DFT results

Crystal, Symmetry, Case, Functional, Remark, Result
α-cristobalite SiO2(101) with 4.9 single silanols per nm², -, "one impact of a neutral 50 eV Ar atom, incident along the normal, aimed at a point 0.1 Å from the highest Si atom, on a line that passes 0.87 Å from O at the top and 1.68 Å from H 0.1 Å above the top, slab at 0 K, depths below the host's highest atom, negative above it", r2SCAN molecular dynamics, "one trajectory, not a mean", gain in potential energy (at 201.2 fs) 21.12 eV; gain in potential energy (at 281.8 fs) 16.93 eV
second transition state in the aqueous cleavage of the Hf-O bond of Hf(OH)3-OY(OH)2(H2O) (a cluster model of doped or mixed HfO2) by HF2⁻, -, "3 further explicit waters, etchant at 1 mol/L, a path on which the metal first binds the new group; at this point: Hf-F forms", ωB97M-V/SMD//B3LYP-D4, -, Hf-O Wiberg bond order (bond to the leaving group) 0.50; intrinsic atomic orbital charge on the central Hf 1.73 e; intrinsic atomic orbital charge on the leaving O -0.82 e; Hf-F Wiberg bond order (forming bond) 0.14
a-InGaZnO (In:Ga:Zn = 3:1:1), -, "O atom (bonded to 2 In and 2 Ga; 2.50 Å from the defect) at an O vacancy with one H 2.1 Å away (charge -1; as H on metal; the missing O was bonded to 1 In and 3 Zn; the metals nearest to the vacant site are Zn at 1.6 Å, Zn at 1.9 Å, In at 2.0 Å, Zn at 2.7 Å and Zn at 3.3 Å)", r2SCAN, "not checked against measurements; a learned potential made the glass; it may ionize in a larger cell; metals trap two of the electrons, and in HSE06 such forms are almost never as stable as charge +1; without the cell's charged background, about 0.2 eV higher per unit of positive charge; with the core hole its sign may differ", initial-state O 1s binding-energy shift (relative to its element's mean in the defect-free film) 0.30 eV; initial-state O 1s binding-energy shift (relative to the same atom without the defect) -0.34 eV
"2×1-reconstructed silicon (100) surface with each dimer capped by one NH2 and one H, every NH2 at the same end along the row", -, "reaction N-H* + SiH2(NEt2)2 → N-SiH2(NEt2)* + HNEt2 (first ligand exchange), 1.18 nm² cell", HSE06-D3(BJ)//r2SCAN+rVV10, not checked against measurements; the by-product is still bonded, "reaction energy (from the separated reactants to the adsorbed products, before desorption) -0.15 eV; desorption energy of the gaseous product 0.25 eV"
cubic diamond (C), -, "substitutional gallium, charge +1, spin 1, about C3v symmetry, nucleus: C with 4 C at 1.52 to 1.55 Å, 2.34 Å from the atom with the most spin, mean of 3 alike", r2SCAN on HSE06 geometries, probably depends on the cell's size; in a test radical the isotropic part was over 25% off the all-electron value, isotropic ¹³C hyperfine coupling a 6.01 MHz; axial ¹³C hyperfine coupling b (A∥ = a + 2b) 2.01 MHz
gas-phase ion-pair formation e⁻ + SiH(NMe2) → SiH⁻ + NMe2⁺ (rearranged) + e⁻, -, -, PBE0-D3(BJ)//ωB97X-D3(BJ), not checked against measurements, thermochemical threshold energy at 0 K 8.48 eV
Re ad-cluster of 6 atoms on Ti(0001), -, "lowest form found, unreacted with the surface", r2SCAN+rVV10, "this method missed its lab check; a larger cell may hold a lower, longer shape; the slab's magnetism may be an artefact", binding energy per atom against isolated adatoms (positive if bound) 0.65 eV; energy to detach one atom as an isolated adatom 0.86 eV; energy per atom relative to the bulk metal 1.10 eV; binding energy per atom against free atoms (positive if bound) 6.86 eV; energy to split into adsorbed clusters of 4 and 2 atoms 1.28 eV; energy to split into adsorbed clusters of 3 and 3 atoms 1.78 eV
Ga at the Cu(111)/TiN(111) coincidence interface with N-terminated TiN, -, "one solute atom per 0.66 nm², matched at 4:3 surface cells, rotated by 30°, TiN strained by -2.4% and -2.4%", PBEsol, "not checked against measurements; an idealized interface, with no sites tried inside the TiN", segregation energy from a substitutional site in bulk Cu (negative if bound) (most stable site) 0.00 eV
bare (110) surface of In0.5Ga0.5As, -, "etch step HCl(g) → Cl (on 1 In) + H (on 1 As) (HCl splitting its H-Cl bond, starting over In and As), 1.46 nm² cell", HSE06-D3(BJ)//r2SCAN+rVV10, "its k-points omit Γ, so the gap may be too wide; the alloy is an ordered stand-in", "calculated gap of the thin slab with its surface states (before the step) 1.97 eV; highest occupied level of the slab (before the step, relative to vacuum) -5.53 eV; lowest unoccupied level of the slab (before the step, relative to vacuum) -3.56 eV; calculated gap of the thin slab with its surface states (with the products adsorbed) 2.00 eV"
Mg on the Ni site at the coincidence interface between NiAl(110) and O-terminated α-quartz SiO2(0001), -, "one solute atom per 1.74 nm², matched at 15:8 surface cells, rotated by 30°, SiO2 strained by 2.9% and 0.8%", PBEsol, "the same calculation in r2SCAN missed its lab check; an idealized interface, with no sites tried inside the SiO2; the partner has distorted; the conductor would break within itself first; the fracture surfaces are metastable; the bare oxygen-rich face may have a lower form", Rice-Wang change in the work of separation per solute atom (negative if embrittling) (solute on the NiAl fracture surface) -0.11 eV
bare CaO(100) surface, -, "reaction Ca* + Htfac(g) → Ca(tfac)* + H* (on O) (tfac = trifluoroacetylacetonate) at a top Ca atom (originally bonded to 5 O), 1.37 nm² cell", rev-vdW-DF2//r2SCAN+rVV10, not checked against measurements, reaction energy of the ligand's uptake -2.25 eV
near-interface O vacancy with 2 N substituting for 2 adjacent O in model 2 of a-SiO2 on a-InGaZnO4, -, 6.6 Å into the amorphous InGaZnO4 from interface 1, HSE06, one site in one model; involves a charge at which two N have bonded as N2 or its anion; this method missed its lab check, isotropic N-14 hyperfine coupling of the atom with the most spin (charge state +4) 26.5 MHz
Ti2AlN, P63/mmc, "vacancy-mediated potassium diffusion, on Al's site, paired with a vacancy of Al", optB86b-vdW on r2SCAN geometries, not checked against measurements; activation energies built on it missed their lab check, migration barrier (within the (001) plane) 1.02 eV; top of the highest hop in which the guest moves (above the lowest guest-vacancy pair) 1.02 eV
reaction of the OH⁻ anion with Ge(SiH3)(OH)2–SiH3 (model compound for SiGe) that cleaves the Ge–Si linkage in water, -, "4 further explicit waters, etchant at 1 mol/L, associative path", r2SCAN-D4/SMD//B3LYP-D4, this method missed its lab check, "Gibbs energy of the reactant complex relative to the separated reactants (25 °C) -5.8 kJ/mol; Gibbs energy of the first transition state relative to the separated reactants (Ge-O forms and H transfer, 25 °C) 19.8 kJ/mol; Gibbs energy of the first intermediate relative to the separated reactants (adduct, 25 °C) 13.8 kJ/mol; Gibbs energy of the second transition state relative to the separated reactants (Ge-Si breaks, 25 °C) 73.0 kJ/mol; Gibbs energy of the second intermediate relative to the separated reactants (with the bond broken and a new group on the center, 25 °C) 62.6 kJ/mol; Gibbs energy of the third transition state relative to the separated reactants (H transfer, 25 °C) 57.8 kJ/mol"
an O vacancy near the interface of amorphous La2O3 on amorphous HfO2, -, "1.5 Å into the amorphous La2O3 from interface 2, at a site bonded to 1 Hf + 2 La", HSE06, one site in one model, "net spin moment (charge state +1) 1 μB; shortest distance across the vacancy, Hf-La (charge state +1) 3.86 Å; largest Hirshfeld spin of one atom, on Hf (charge state +1) 0.33 μB"
a-InGaZnO (In:Ga:Zn = 2:3:1), -, "In atom (bonded to 5 O at 2.01 to 2.43 Å), defect-free, quenched sample 6", HSE06 on r2SCAN geometries, "such values missed their lab check, which had only other elements; a learned potential made the glass; the sign means little, as η is near 1", quadrupole coupling C_Q of ¹¹⁵In -440 MHz
LaF3(0001), -, "ligand transfer F* + SiF2Cl2 → Cl* + SiF3Cl, which hands Cl to a top La atom (originally bonded to 9 F), 1.33 nm² cell", transition-state theory on ωB97M-V//r2SCAN+rVV10, r2SCAN+rVV10 missed its lab check on barriers; a higher saddle may lie on the way; other bonds change too; the saddle covers only a later part of the step, "log10 of the rate of crossing the barrier in s⁻¹ (from the gas at 1 Torr, per free site, 250 °C) 4.0; log10 of the rate of crossing the barrier in s⁻¹ (from the gas at 1 Torr, per free site, 350 °C) 3.4; log10 of the rate constant of crossing the barrier in s⁻¹ (from the adsorbed state, 150 °C) 7.2; log10 of the rate constant of crossing the barrier in s⁻¹ (from the adsorbed state, 250 °C) 8.3; log10 of the rate constant of crossing the barrier in s⁻¹ (from the adsorbed state, 350 °C) 9.0"
elementary step SiCl3F* → SiCl2F* + Cl* at the Co/Si-terminated (110) surface of CoSi2, -, -, RPBE//rev-vdW-DF2, not checked against measurements, reaction energy (each species adsorbed separately) -0.47 eV
additional molybdenum atom in the amorphous La2Si2O7 matrix, -, "charge +1, Fermi level at mid-gap, mean over cells' lowest sites", r2SCAN, not checked against measurements; a learned potential made the glass, solution energy (against bulk Mo) 2.73 eV; solution energy (against a free Mo atom) -2.89 eV
Al8SbAs7, F-43m, "C on As's site, an ordered alloy, on the 24g site with 4 Al neighbours at a mean 2.47 Å", HSE06, -, "distance from the C atom to its nearest neighbour, Al (charge -1) 2.02 Å; displacement of the C atom from the lattice site (charge -1) 0.01 Å"
TaSi2, P6222, "isolated 1.13 nm thick (10-11) slab, 29 atomic layers, both faces Si-terminated and cut 0.67 Å above the next Si layer, 300 K, current along [11-2-3]", r2SCAN, not checked against measurements, ballistic conductance per width (Fermi level shifted by -0.2 eV) 4.07 G₀/nm; ballistic conductance per width (Fermi level shifted by -0.1 eV) 3.86 G₀/nm; ballistic conductance per width (Fermi level shifted by +0.1 eV) 3.25 G₀/nm; ballistic conductance per width (Fermi level shifted by +0.2 eV) 2.53 G₀/nm
reactant complex of the gas-phase protolysis Cu(iPr-amd) + CH3CH(CH3)OH → Cu(CH3CH(CH3)O) + HiPr-amd, -, "singlet; HiPr-amd: N,N'-diisopropylacetamidine, iPr-amd: N,N'-diisopropylacetamidinate", r2SCAN-D4//ωB97X-D3(BJ), not checked against measurements, enthalpy at 298 K relative to the separated reactants -109.3 kJ/mol
amorphous gallium zinc oxide with an atomic Ga:Zn ratio of 1:5, -, "Zn atom (bonded to 4 O at 1.94 to 2.02 Å) (the lower in coupling of 2 such), defect-free, quenched sample 6", r2SCAN, such values missed their lab check; a learned potential made the glass, quadrupole coupling C_Q of ⁶⁷Zn 10.4 MHz; field-gradient asymmetry η 0.57
reaction Si3H8* → SiH3SiH2* + SiH3* on Si-terminated MnP-type RhSi(011) (axes b < a < c) precovered with 4.4 PF3 per nm², -, 1.58 nm² cell, optB88-vdW//rev-vdW-DF2, "the same calculation in rev-vdW-DF2 missed its lab check on clean surfaces' barriers; only an estimate, as no saddle converged; it binds differently on the clean surface; the clean surface's value is doubtful", "energy of the transition state less that on the clean surface, both relative to the gas 0.35 eV"